| compound | system | theory | remark | C_Q (e²qQ/h) of ¹¹⁵In [MHz] |
|---|---|---|---|---|
| a-InGaZnO4 (cooling rate 270 K/ps) | In atom (bonded to 5 O at 2.04 to 2.27 Å), defect-free, quenched sample 3 | LAK on r²SCAN geometries | such values missed their lab check, which had only other elements; a learned potential made the glass; the sign means little, as η is near 1 | 242 |